the sublimation 1/2 Zn2(C7H21N2SSi2)2(Me)2(s) → ZnC8H24N2SSi2(g) (C7H21N2SSi2 has SMILES C[S+]([N-][Si](C)(C)C)[N-][Si](C)(C)C) (molecular crystal, space group P21/c, 4 formula units per primitive cell) was studied in PBE0-D4//rev-vdW-DF2 (remark: the same calculation in rev-vdW-DF2 missed its lab check on differences between like compounds), where its electronic sublimation energy (no vibrational corrections) equals 116.2 kJ/mol and its latent heat of sublimation at 298 K, estimated by subtracting 2RT from the static energy equals 111.3 kJ/mol.
An O atom (bonded to 1 In and 3 Zn; 3.54 Å from the defect) at an O vacancy holding one H (charge +1; as H on metal; the missing O was bonded to 2 In and 2 Zn; nearest metals Zn at 2.0 Å, Zn at 2.0 Å, In at 2.2 Å, In at 2.9 Å and Zn at 3.2 Å) in a-InZnO (In:Zn = 1:5) was studied in DFT (r2SCAN) (remark: not checked against measurements; a learned potential made the glass; without the cell's charged background, about 0.2 eV higher per unit of positive charge; with the core hole its sign may differ), where its initial-state O 1s core-level shift (CLS) from the mean O binding energy in the defect-free film equals 0.09 eV and its initial-state O 1s core-level binding energy shift relative to the same atom in the defect-free structure equals 0.00 eV.
the reaction Ni(CH3CH(CH2)CH3)(tmeda)Cl* + H* → Ni(tmeda)Cl* + CH3CH(CH3)CH3* on Al-terminated NiAl(100) (tmeda: tetramethylethylenediamine) was studied in optB88-vdW//rev-vdW-DF2 (remark: the same calculation in rev-vdW-DF2 missed its lab check; a lower path, on which other bonds change too, may exist; the barrier may be far too high, as the path may not begin at the reactant's lowest pose; only an estimate, as no saddle converged), where its barrier height from the separately adsorbed reactants equals 1.70 eV.
An O atom (bonded to 2 Ga and 1 Zn; 3.02 Å from the defect) at an O vacancy with two H 3.4 and 5.8 Å away (charge +2; as one H on metal and a hydroxyl; the missing O was bonded to 2 Ga and 1 Zn; the metals nearest to the vacant site are Ga at 1.7 Å, Ga at 2.0 Å, Zn at 2.2 Å, Ga at 3.3 Å and Zn at 3.4 Å) in amorphous Ga-Zn oxide (Ga:Zn = 2:1) was studied in DFT (r2SCAN) (remark: not checked against measurements; a learned potential made the glass; includes a lasting rearrangement of the glass; without the cell's charged background, about 0.2 eV higher per unit of positive charge; with the core hole its sign may differ), where its initial-state O 1s core-level shift (CLS) from the mean O binding energy in the defect-free film equals 0.06 eV and its initial-state O 1s core-level binding energy shift relative to the same atom in the defect-free structure equals 0.33 eV.